When Al4 Ga3 Si1 Sr2 (space group P-4m2, No. 115) is calculated with r2SCAN, the wavelength (dip in reflectance) is 720 nm and the reflectance (dip in reflectance) is 52 %.

When Ba3 In2 Zn2 (space group C2/m, No. 12) is calculated with r2SCAN, the elastic constant (C11) is 44.9 GPa, the elastic constant (C12) is 16.5 GPa, the elastic constant (C13) is 19.1 GPa, the elastic constant (C22) is 26.8 GPa, the elastic constant (C23) is 23.6 GPa and the elastic constant (C33) is 43.5 GPa.

When Li2 O7 Sr1 Ta2 (space group Cmcm, No. 63) is calculated with r2SCAN, the elastic constant (C44) is 141 GPa, the elastic constant (C55) is 84.8 GPa and the elastic constant (C66) is 86.7 GPa.

We ran r2SCAN on Ag4 Ca1 Pd2 (space group I4/mmm, No. 139) and found that its width of hyperbolic range is 0.00 eV and its mean interband ε2 from 800 to 2500 nm is 36.

When La4 Ru1 Zn1 (space group F-43m, No. 216) is calculated with r2SCAN, the unscreened plasma energy of free electrons is 1.52 eV, the lowest plasmon is 10.66 eV, the plasmonic quality −ε1/ε2 at 633 nm is 0.35, the sunlight absorbed by an opaque piece is 35 %, the daylight through a 10 nm film is 21 % and the mean interband ε2 from 800 to 2500 nm is 60.

When Ag1 Ho1 S2 (space group P4_32_12, No. 96) is calculated with r2SCAN, the mean Bader basin volume (Ag) is 20.8 Å³, the mean Bader basin volume (Ho) is 15.2 Å³ and the mean Bader basin volume (S) is 26.7 Å³.

When C17H12N2O4 (space group P-1, No. 2) is calculated with r2SCAN+rVV10, the volume is 9.8 Å³/atom.

We ran r2SCAN+rVV10 on Eu1 Ge2 I6 (space group C2/m, No. 12) and found that its electrons per atom (filled shells, Eu 5d) is 1.4, its electrons per atom (filled shells, Eu 4f) is 7.0, its band centre from the valence band top (filled shells, Eu 4f) is -0.12 eV, its electrons per atom (filled shells, Ge 4s) is 2.0, its band centre from the valence band top (filled shells, Ge 4s) is -8.39 eV and its electrons per atom (filled shells, Ge 4p) is 1.8.

When As1 Cr1 Mn2 N1 (space group I-42m, No. 121) is calculated with r2SCAN, the shear modulus is 49.2 GPa, the Young's modulus is 124 GPa, the Poisson ratio is 0.26, the density is 6.25 g/cm³, the hydrostatic bulk modulus is 84.3 GPa and the universal anisotropy index is 0.34.

When La2 O6 Pd1 Pt1 (space group C2/m, No. 12) is calculated with r2SCAN, the formation energy is -2.19 eV/atom.

When Ba1 Li1 Pa1 Te3 (space group P2_1/m, No. 11) is calculated with r2SCAN+rVV10, the net magnetic moment is 0.32 μB/atom.

We ran r2SCAN+U on Ni2Mn3O8 (space group C2/m) and found that its volume is 10.0 Å³/atom.